| compound | space group | case | method | remark | result | lab value |
|---|---|---|---|---|---|---|
| orthorhombic palladium dioxide(111) surface | Pbcn | - | r2SCAN+rVV10 | - | surface formation energy 1.7 J/m2 | - |
| orthorhombic silicon carbide(010) surface | Pnnm | - | DFT (r2SCAN) | - | IP 5.7 eV | SiC (phase not stated): ionisation energy = 6.46 eV (p-type; sum of electron affinity and band gap) |
| Li2Sn2Te3 | R-3m | - | r2SCAN+rVV10 | - | rigidity modulus 22 GPa; Young's modulus (Y) 56 GPa | - |
| Zr5IrSb3 | P63/mcm | (10-10) surface | DFT (r2SCAN) | - | work function Φ 4.2 eV | - |
| monoclinic IrTe3 | P2_1/c | - | r2SCAN+rVV10 | - | rigidity modulus 46 GPa; Young's modulus (Y) 114 GPa | - |
| monoclinic TiGeO4 | P2_1/c | - | DFT (r2SCAN) | - | K0 244 GPa | - |
| MgGeP2 | I-42d | - | hybrid DFT (HSE06) | - | calculated minimum direct band gap 2.11 eV; mass density 2.99 g cm⁻³; formation energy with respect to competing phases 3 meV atom⁻¹ | MgGeP2 (sphalerite, F-43m): band gap = 2.0 eV, density = 2.92 g/cm³ (298 K, X-ray) |
| orthorhombic SiSeS | Pmmn | - | r2SCAN+rVV10 | - | magnetization M 0.0 Bohr magnetons per atom | - |
| monoclinic V4Nb6TiO14(001) surface | C2/c | - | r2SCAN+U | may be polar | surface formation energy 2.1 J/m2 | - |
| orthorhombic germanium monosulfide | - | - | r2SCAN+D4 | - | ΔHf -0.3 eV per atom | formation enthalpy = -69 kJ/mol (orthorhombic) |
| monoclinic GaHgCuTe3 | Cm | - | hybrid DFT (HSE06) | - | calculated minimum direct band gap 0.49 eV | - |
| orthorhombic SrLi2S2 | Pnma | - | HSE06+D3 | - | calculated band gap Eg 3.8 eV | - |
| monoclinic Co2Sc5 | C2/c | - | DFT (r2SCAN) | - | volume per atom 20 Å³ per atom | - |
| monoclinic SnBaP2S6(011) surface | P2_1 | - | DFT (r2SCAN) | - | surface formation energy 0.2 J/m2 | - |
| tetragonal AuAg6Li | P4/mmm | spin-orbit: if heavy | Ziman's formula (on r2SCAN's electron-phonon coupling, with PBEsol's spin-orbit correction) | - | r2SCAN phonon-limited temperature coefficient of resistivity α at 300 K with any correction for spin-orbit coupling 0.353 % per K | - |
| chalcopyrite cadmium tin phosphide | I-42d | - | hybrid DFT (HSE06) | - | volume per atom 25 Å³ per atom | - |
| KMgBi | P4/nmm | - | r2SCAN+rVV10 | - | mass density 4.57 g cm⁻³; formation energy with respect to competing phases -153 meV atom⁻¹; cohesive energy per atom 2.38 eV per atom | - |
| orthorhombic Ga10NiNd3 | Pmmm | - | r2SCAN, harmonic | - | r²SCAN maximum phonon frequency ω_max 272 1/cm; minimum r2SCAN phonon frequency at cell-doubling zone-boundary points (negative if imaginary) 30 1/cm; ratio of upper to lower edge energy of the lowest-energy phonon gap with the r2SCAN meta-GGA (taken as 1 if gapless) 1; square root of the one-axis MSD of nickel atoms at 0 K calculated with the r²SCAN functional 0.0428 Å; average vibrational frequency of Ni (r2SCAN) 182 1/cm; Ni-sublattice mean force constant at the r2SCAN level 125 N/m | - |
| rhombohedral LaTl3S3 | R-3 | - | r2SCAN+rVV10 | - | ΔHf -1.1 eV per atom | - |
| trigonal ZnSi4C4 | P-3m1 | carriers: holes | hybrid DFT (HSE06) | - | HSE06 hole effective mass along the lightest direction 0.15 m_0; HSE06 hole effective mass along the heaviest direction 3.46 m_0; assured hole density-of-states effective mass (HSE06) 2.31 m_0; Nv*K* for holes (HSE06) 13.0; assured hole Fermi surface complexity factor (HSE06) 13.0; minimum same-k energy spacing between the topmost valence band and the next near the valence band maximum in HSE06 0.81 eV | - |
| cubic TiZr3Sr8Ge4O24 | Pm-3m | - | DFT (r2SCAN) | - | ΔHf -3.0 eV per atom | - |
| CoRu3Sb9Te3 | R3 | - | DFT (r2SCAN) | - | Debye sound velocity 3.20 km s⁻¹; maximum sound velocity over all directions 5.14 km s⁻¹; minimum sound velocity over all directions 2.70 km s⁻¹; acoustic impedance Z (polycrystal) 37.5 MRayl; Cahill's glass limit of the phonon thermal conductivity at 300 K 0.65 W/(m K) | - |
| LiAl2PS2 | Cmc21 | - | DFT (r2SCAN) | - | ΔHf -1.2 eV per atom | - |
| orthorhombic MgCs2Te2 | Ibam | gap: HSE06, wavelength: 248, period: 100, width: 30, height: 150 | an index that was given by hand | with an index that was given by hand | 248 nm extinction ratio as a wire-grid polarizer 58.8 dB; transmittance of the wire-grid polariser at a wavelength of 248 nm 40 %; 248 nm refractive index (RI) of the film 2.82; k_film(248 nm) 1.60 | - |